{"formula": "PbB₂ZrO₆", "sg": "R-3", "case": "neutral Bᵢ, 30-atom host supercell", "xc": "DFT (r2SCAN)", "total spin moment m_s of the cell [Bohr magnetons]": 1, "maximum atom-resolved spin moment [Bohr magnetons]": 0.092}
{"formula": "BaP2O4H4", "sg": "Ccce", "case": "neutral H vacancy, 44-atom cell", "xc": "DFT (LDA)", "total spin moment m_s of the cell [Bohr magnetons]": 1, "maximum atom-resolved spin moment [Bohr magnetons]": 0.225}